Calculated properties

Q: What does LDA give for K2MgBrClI2 (Immm) (remark: doubtful: the cell and its end members may not have kept one structure)?
A: The mixing enthalpy with respect to I4/mmm K₂MgCl₂I₂ and I4/mmm K₂MgBr₂I₂ is 1.056 meV atom⁻¹.